Q: What does LDA on r2SCAN+rVV10 geometries give for a short-circuited metal-ferroelectric-metal capacitor with (001)-oriented Pca21 Hf$_{0.5}$Zr$_{0.5}$O$_{2}$ and RuAl(110) electrodes (8 cation planes thick, ordered alloy, CsCl-type RuAl strained to fit the film, abrupt single-domain model, polarization counted from cubic fluorite, with 1/2 H added for each outermost cation at its top interface) (remark: not checked against measurements; such voltages were far off in lab checks, mostly with the wrong sign)?
A: The built-in potential difference at zero D field (electron SBH, top minus bottom) is 0.04 V.

Task: estimate the PBEsol on rescaled r2SCAN geometries result for a free-standing 1.3 nm thick (0001) film of TaN (P-6m2) (9 atomic layers, both faces Ta-terminated, with 6.7 H atoms/nm² adsorbed in an ordered layer on the top face, 300 K, current along [11-20]) (remark: not checked against measurements; a slightly lower magnetic state may exist).
Answer: ballistic conductance per unit width for a Fermi level shift of -0.2 eV 6.56 G₀/nm, ballistic conductance per unit width for a Fermi level shift of -0.1 eV 5.85 G₀/nm, ballistic conductance per unit width for a Fermi level shift of +0.1 eV 5.04 G₀/nm and ballistic conductance per unit width for a Fermi level shift of +0.2 eV 4.55 G₀/nm

Q: What does BEEF-vdW on rescaled rev-vdW-DF2 geometries give for Zr_Mo defect at a depth of 0.1 Å in Mo/Si-terminated tetragonal MoSi$_{2}$(110) (remark: the same calculation in rev-vdW-DF2 missed its lab check on pure metals)?
A: The substitutional formation energy E$_{form}$ (Zr supplied by solid zirconium, Mo removed to solid molybdenum) is -0.54 eV and the E$_{segr}$ from a like site at 4.6 Å depth to this site (negative if exothermic) is -1.61 eV.

Task: estimate the B3LYP-D4/C-PCM result for the first transition state in the aqueous cleavage of the Ge-O bond of Ge(OH)3-OSiH3 (a cluster model of SiGe's oxide) by oxalic acid (3 further explicit waters, etchant at 1 mol/L, associative path; at this point: Ge-O forms).
Answer: Ge–O distance to the leaving group 1.777 Å, imaginary-mode frequency ν$_{i}$ (magnitude) 70 cm⁻¹, r(Ge–O, forming) 2.487 Å and angle between the forming bond and the leaving-group bond 178 degrees

Task: estimate the HSE06 ΔSCF on r2SCAN geometries result for a Ga atom (neighbours O at 1.82, 1.84 and 1.87 Å; H at 1.53 Å; nearest metal Ga at 3.05 Å; 1.53 Å from the defect) at an O vacancy holding one H (charge -1; as H on metal; the missing O was bonded to 3 Ga; nearest metals Ga at 1.9 Å, Ga at 1.9 Å, Ga at 2.0 Å, Ga at 2.6 Å and Ga at 3.2 Å) in amorphous form of Ga$_{2}$O$_{3}$ (remark: not checked against measurements; a learned potential made the glass; metals trap two of the electrons; without the cell's charged background, about 0.2 eV higher per unit of positive charge).
Answer: E$_{B}$(Ga 2p) − ⟨E$_{B}$(Ga 2p, defect-free film)⟩ -0.01 eV

Q: What does ωB97M-V/SMD//B3LYP-D4 give for the aqueous-phase scission of the Si-O linkage by HF in the Si(CH$_{3}$)(OH)$_{2}$-OSiH$_{3}$ cluster representing a low-κ SiCOH dielectric (1 M etchant, 2 more waters treated explicitly, associative channel) (remark: this method missed its lab check)?
A: The electronic energy of the product complex relative to the isolated reactants is -48.4 kJ/mol.

Task: estimate the rev-vdW-DF2 result for Al(CH$_{3}$)F adsorbed on the Al/Ru termination of RuAl(110) (remark: some starts fell apart, so it may be short-lived).
Answer: net QTAIM charge on the adsorbate 0.62 e, Δφ on adsorption at 1.01 nm² per adsorbate 0.28 eV and highest harmonic wavenumber of the adsorbate 2981 cm⁻¹

Task: estimate the DFT (r2SCAN) result for the F-43m phase of GaP with Be-for-Ga substitution at 6.25% of the Ga positions (doping level 1.5×10²¹ cm⁻³) (ordered neutral dopants, r2SCAN lattice parameters of the pristine host, site symmetry -43m) (remark: not checked against measurements).
Answer: average Be nearest-neighbor distance 2.220 Å, Be off-center displacement 0.00 Å and mean nearest-neighbour distance at the substitution site in the pristine host 2.361 Å